Computed values

Task: estimate the RPBE//rev-vdW-DF2 result for the elementary step H2O* + F* → HF* + OH* on Cu(111) (remark: a lower minimum lies just before the saddle; the top lies below the separated reactants or products).
Answer: activation energy relative to the separately adsorbed reactants 0.19 eV

Q: What does transition-state theory on optB88-vdW//r2SCAN+rVV10 (no better than guessing on published processes) give for the initial uptake of HfI4 with no inhibitor on adsorbate-free Cu(111) against model SiOCH (methylated a-SiO2, 2.8 Si-bound CH3 and 1.4 OH per square nanometre) (precursor partial pressure 10 Pa) (remark: r2SCAN+rVV10 missed its lab check on sticking probabilities; first steps on ideal surfaces, not a film's selectivity; one patch of a glass that a learned potential made; the slab may have a lower form; this approach missed its lab check on selectivity; uptake on Cu(111) may be too high)?
A: The lg of the substrate-to-substrate uptake rate ratio, Cu(111) divided by SiOCH, T = 150 °C is 0.0, the lg of the substrate-to-substrate uptake rate ratio, Cu(111) divided by SiOCH, T = 250 °C is 0.1 and the lg of the substrate-to-substrate uptake rate ratio, Cu(111) divided by SiOCH, T = 350 °C is -0.1.